Computed values

Within DFT-r2SCAN, the C_{N}-C_{Si} associate in beta-trisilicon tetranitride (in its lowest form at each charge) (remark: its two charges lie on unlike sites or axes; not checked against measurements) is found to have a (0/1−) acceptor level above the valence band of 1.58 eV, a pressure coefficient of ε(0/-1) − E_V of 36 meV/GPa and a shift per unit pressure of the (0/-1) trap depth measured from the conduction band edge, E_C − E_T of -22 meV/GPa.
Ptᵢ in alpha-gallia was studied in G0W0@r²SCAN + r²SCAN relaxation energies (remark: a lower state may be missing; spin-orbit coupling matters here, and is left out; less sure for a partly filled d or f shell; the host's gap may be too narrow; not converged with the cell's size; not checked against measurements), where its (2+/0) transition level above the valence band equals 3.51 eV.
Within DD-r²SCAN, W on Hf's site next to a vacancy of O in monoclinic HfO2 (P21/c) (on the O site with 3 Hf neighbours at a mean 2.08 Å, net spin 2 μB at charge 0 and 3 μB at charge -1, in a metastable form at charge 0) is found to have a (0/1−) acceptor level above the valence band of 4.74 eV and a (0/1−) acceptor level below the conduction band of 1.84 eV.
Ni_{Y} in trigonal yttrium oxide fluoride was studied in r²SCAN with HSE06 band edges (remark: less sure for a partly filled d or f shell; the carriers may be the host's own; a charge may not be stable; the host's gap may be too narrow; this method missed its lab check), where its (2+/0) transition level above the valence band equals 0.96 eV and its (2+/0) transition level below the conduction band equals 5.68 eV.
Hᵢ in zircon (ZrSiO₄) (net spin 1 μB at charge 0 and 0 μB at charge -1, in a metastable form at charge 0) was studied in DFT-HSE06 (remark: one charge is never the lowest (negative U)), where its (0/1−) acceptor level above the valence band equals 3.35 eV and its (0/1−) acceptor level below the conduction band equals 3.11 eV.
Within DD-r²SCAN, Ir_{Al} in AlN (aluminium nitride) (net spin 0 μB at charge +2 and 1 μB at charge +1) is found to have a (2+/1+) double donor level above the valence band of 1.97 eV and a (2+/1+) double donor level below the conduction band of 4.68 eV.
The Ga_{Si}-Crᵢ associate in Si (elemental silicon) (in its lowest form at each charge) was studied in DD-r²SCAN, where its (1+/0) donor level above the valence band equals 0.24 eV, its pressure coefficient of ε(+1/0) − E_V equals -1 meV/GPa and its shift per unit pressure of the (+1/0) trap depth measured from the conduction band edge, E_C − E_T equals -16 meV/GPa.
Sn on Bi's site in rhombohedral Bi2Se3 (R-3m) was studied in DFT-HSE06 (remark: spin-orbit coupling matters here, and is left out; this method missed its lab check), where its (1+/1−) transition level above the valence band equals 0.53 eV and its (1+/1−) transition level below the conduction band equals 0.31 eV.
B on Te's site in ZnTe (F-43m) was studied in r²SCAN+rVV10 with HSE06 band edges (remark: spin-orbit coupling matters here, and is left out; a charge may not be stable), where its (1+/0) donor level above the valence band equals 0.04 eV and its (1+/0) donor level below the conduction band equals 2.28 eV.
Within DFT-r2SCAN, a vanadium atom occupying a magnesium lattice site in MgO (magnesium monoxide) (in its lowest form at each charge) (remark: not checked against measurements) is found to have a (1+/0) donor level above the valence band of 2.99 eV, a pressure coefficient of ε(+1/0) − E_V of 8 meV/GPa and a shift per unit pressure of the (+1/0) trap depth measured from the conduction band edge, E_C − E_T of 53 meV/GPa.
Pd_{Ti} in tetragonal lead titanium oxide (P4mm) was studied in r²SCAN with HSE06 band edges (remark: less sure for a partly filled d or f shell; the host's gap is unsure), where its (0/1−) acceptor level above the valence band equals 1.07 eV, its (0/1−) acceptor level below the conduction band equals 1.99 eV, its (1−/2−) double acceptor level above the valence band equals 1.35 eV, its (1−/2−) double acceptor level below the conduction band equals 1.70 eV, its (2−/4−) transition level above the valence band equals 2.12 eV and its (2−/4−) transition level below the conduction band equals 0.94 eV.
Within DFT-HSE06, Irᵢ in GaAs (gallium monoarsenide) (in its lowest form at each charge) (remark: the spin is unsure) is found to have a (1+/0) donor level above the valence band of 0.48 eV, a pressure coefficient of ε(+1/0) − E_V of -7 meV/GPa and a shift per unit pressure of the (+1/0) trap depth measured from the conduction band edge, E_C − E_T of 124 meV/GPa.
Within DD-RSH-CAM, Wᵢ in cubic AlGa₃P₄ (P4̄3m) (an ordered alloy) (remark: a lower state may be missing; spin-orbit coupling matters here, and is left out; less sure for a partly filled d or f shell; a charge may not be stable; this method missed its lab check) is found to have a (3+/2+) triple donor level above the valence band of 0.16 eV and a (3+/2+) triple donor level below the conduction band of 2.21 eV.
Ta_{Al} in alpha-aluminium oxide (net spin 1 μB at charge -3 and 0 μB at charge -4, in a metastable form at charge -4) was studied in DD-r²SCAN (remark: one charge is never the lowest (negative U)), where its (3−/4−) transition level above the valence band equals 9.35 eV and its (3−/4−) transition level below the conduction band equals 0.80 eV.
N_{O} in cubic scandium(III) oxide (net spin 0 μB at charge +1 and 1 μB at charge 0) was studied in HISS (remark: this method missed its lab check), where its (1+/0) donor level above the valence band equals 2.29 eV and its (1+/0) donor level below the conduction band equals 4.37 eV.
Ce_{Al} in cubic Al₃GaP₄ (P4̄3m) (an ordered alloy) was studied in G0W0@r²SCAN + r²SCAN relaxation energies (remark: less sure for a partly filled d or f shell; a doubtful quasiparticle; not converged with the cell's size; not checked against measurements), where its (1+/0) donor level above the valence band equals 0.81 eV.
Within r²SCAN with HSE06 band edges, Clᵢ in ferroelectric lithium metatantalate (remark: a lower state may be missing; the guest may have taken a host atom's site; an unsure finite-size correction; the host's gap is unsure) is found to have a (5+/3+) transition level above the valence band of 1.19 eV.
Within HSE06 on r²SCAN geometries, Sn_i in amorphous LaAlO₃ (mean over cells' lowest sites) (remark: not checked against measurements; a learned potential made the glass) is found to have a (4+/2+) transition level above the valence band of 2.32 eV, a (2+/1+) double donor level above the valence band of 3.54 eV and a (1+/0) donor level above the valence band of 3.63 eV.
Within DFT-HSE06, the Sb_{Ge}-V_{O} associate in rutile germanium oxide (in its lowest form at each charge) (remark: the pair may not be bound; not checked against measurements) is found to have a (3+/1+) transition level above the valence band of 1.22 eV, a pressure coefficient of ε(+3/+1) − E_V of -11 meV/GPa and a shift per unit pressure of the (+3/+1) trap depth measured from the conduction band edge, E_C − E_T of 64 meV/GPa.
The Cl_{O}-Cl_{O} associate in cuprite (dicopper oxide) (in its lowest form at each charge) was studied in DFT-HSE06 (remark: not checked against measurements), where its (0/1−) acceptor level above the valence band equals 1.28 eV, its pressure coefficient of ε(0/-1) − E_V equals -4 meV/GPa and its shift per unit pressure of the (0/-1) trap depth measured from the conduction band edge, E_C − E_T equals 28 meV/GPa.
Within DD-RSH-CAM, Siᵢ in cubic CdMg₃Te₄ (P4̄3m) (an ordered alloy) (remark: a lower state may be missing; spin-orbit coupling matters here, and is left out; this method missed its lab check) is found to have a (0/1−) acceptor level above the valence band of 2.77 eV, a (0/1−) acceptor level below the conduction band of 0.58 eV, a (1−/2−) double acceptor level above the valence band of 3.03 eV and a (1−/2−) double acceptor level below the conduction band of 0.33 eV.
Within DFT-HSE06, S_{N} in orthorhombic Si₂CN₄ (silicon carbodiimide nitride) (Aea2) (on the 8b site with 1 C neighbours at a mean 1.21 Å) (remark: the host's gap may be too narrow; this method missed its lab check) is found to have a (0/1−) acceptor level above the valence band of 3.20 eV and a (0/1−) acceptor level below the conduction band of 2.58 eV.
The Mg_{Si}-P_{Si} associate in 4H-carborundum (in its lowest form at each charge) was studied in DFT-r2SCAN (remark: not checked against measurements), where its (1+/0) donor level above the valence band equals 0.10 eV, its pressure coefficient of ε(+1/0) − E_V equals 0 meV/GPa and its shift per unit pressure of the (+1/0) trap depth measured from the conduction band edge, E_C − E_T equals 2 meV/GPa.
The Te_{As}-V_{In} associate in CuAu-I ordered GaInAs₂ (an ordered alloy, in its lowest form at each charge) was studied in DFT-HSE06 (remark: the spin is unsure; not checked against measurements), where its (0/1−) acceptor level above the valence band equals 0.23 eV, its pressure coefficient of ε(0/-1) − E_V equals -29 meV/GPa and its shift per unit pressure of the (0/-1) trap depth measured from the conduction band edge, E_C − E_T equals 132 meV/GPa.